When V4OF11 (space group P1, No. 1) is calculated with r2SCAN+U, the conduction-band density-of-states effective mass is 9.8 m0, the conduction band effective density of states N_c at 300 K is 7.7e+20 per cm³, the ΔE to next CB (same spin) is 0.04 eV, the opposite-spin CB edge relative to the overall CB minimum is 1.14 eV, the m_h* is 9.0 m0 and the hole DOS effective mass is 4.6 m0.